Task: estimate the rev-vdW-DF2 result for AlI on Al/Rh-terminated RhAl(110) with 6.9 preadsorbed Cl atoms/nm² (1.01 nm² surface supercell) (remark: an adsorbed state may be short-lived).
Answer: adsorbate net charge from Bader charge analysis 1.44 e, ΔWF on adsorption 0.17 eV and highest unscaled harmonic adsorbate frequency ω_max 371 1/cm

Q: What does rev-vdW-DF2 give for Al(CH3)2Cl on Al/Ir-terminated IrAl(110) with 9.8 preadsorbed F atoms/nm² (1.02 nm² surface supercell) (remark: the surface itself rearranges; the layer rearranges into a higher form than its reference, and a lower one may exist; an adsorbed state may be short-lived; it may split as it lands; the layer has a lower arrangement that the search missed; the search may have missed a lower arrangement of the layer; may include a further rebuilding of the surface)?
A: The adsorbate net charge from Bader charge analysis is 0.83 e, the ΔWF on adsorption is -0.51 eV and the highest unscaled harmonic adsorbate frequency ω_max is 3030 1/cm.

Q: What does rev-vdW-DF2 give for Al(CH3)Cl adsorbed on Al/Ru-terminated RuAl(110)?
A: The adsorbate net charge from Bader charge analysis is 0.53 e, the ΔΦ (after minus before adsorption) at one adsorbate per 1.01 nm² is -0.05 eV and the highest unscaled harmonic adsorbate frequency ω_max is 3037 1/cm.

Q: What does rev-vdW-DF2 give for SiH3 adsorbed on Ni-terminated δ-Ni2Si(100) (axes b < a < c) precovered with 13.4 Si per nm² (1.05 nm² surface supercell) (remark: the surface itself rearranges)?
A: The adsorbate net charge from Bader charge analysis is 0.08 e, the ΔWF on adsorption is -0.21 eV and the highest unscaled harmonic adsorbate frequency ω_max is 2152 1/cm.

Task: estimate the rev-vdW-DF2 result for adsorbed HCOOH on Ir(111) with preadsorbed CH2CHCH2 at 2.9 per nm² (1.03 nm² surface supercell).
Answer: adsorbate net charge from Bader charge analysis -0.06 e, ΔWF on adsorption -0.25 eV and highest unscaled harmonic adsorbate frequency ω_max 2959 1/cm

Q: What does rev-vdW-DF2 give for RuCl2(CO)3 adsorbed on the Ru/Si-terminated (110) facet of RuSi with CsCl-type structure at an I precoverage of 4.1 per nm² (0.97 nm² surface supercell)?
A: The adsorbate net charge from Bader charge analysis is -0.31 e, the ΔWF on adsorption is -0.13 eV and the highest unscaled harmonic adsorbate frequency ω_max is 2088 1/cm.

Q: What does rev-vdW-DF2 give for CoCl(ads) on CoSi2(111) (Si-term., 3.6 N(CH3)2/nm² preadsorbed) (1.12 nm² surface supercell)?
A: The adsorbate net charge from Bader charge analysis is -0.59 e, the ΔWF on adsorption is 0.71 eV and the highest unscaled harmonic adsorbate frequency ω_max is 322 1/cm.

Q: What does r²SCAN+rVV10 give for Si2H6 on the fluorinated rutile TiO2(110) surface carrying 5.2 terminal and 5.2 bridging F atoms per nm² (associative (non-dissociative) adsorption at 0.87 nm⁻²) (remark: the surface is metastable, as it has a lower form; at best metastable, as a reacted form is lower in r2SCAN+rVV10; some Bader basins are ill defined)?
A: The Q_Bader(adsorbate), net is 0.04 e.

Q: What does r²SCAN+rVV10 give for hexafluoroacetylacetone (enol) adsorbed on Si(111), with one Cl on each top Si atom (associative (non-dissociative) adsorption at 0.87 nm⁻²)?
A: The Q_Bader(adsorbate), net is -0.02 e and the VL shift upon adsorption is 0.05 eV.

Q: What does rev-vdW-DF2 give for atomic H coadsorbed with a pre-existing CH3O adlayer (7.8 nm⁻²) on Si-terminated NbSi2(10-12) (1.53 nm² surface supercell) (remark: the surface itself rearranges)?
A: The adsorbate net charge from Bader charge analysis is -0.52 e, the ΔWF on adsorption is -0.01 eV and the highest unscaled harmonic adsorbate frequency ω_max is 1425 1/cm.

Task: estimate the rev-vdW-DF2 result for SiHCl2 adsorbed on Si-terminated IrSi(011) (axes b < a < c) precovered with 2.5 CH2CHCH2 per nm² (1.57 nm² surface supercell).
Answer: adsorbate net charge from Bader charge analysis 0.33 e, ΔWF on adsorption 0.22 eV and highest unscaled harmonic adsorbate frequency ω_max 1742 1/cm

Task: estimate the rev-vdW-DF2 result for cyclo[CCH(O)CHCHCH] adsorbed on Cu(111).
Answer: adsorbate net charge from Bader charge analysis -0.88 e, ΔΦ (after minus before adsorption) at one adsorbate per 0.9 nm² -0.55 eV and highest unscaled harmonic adsorbate frequency ω_max 3129 1/cm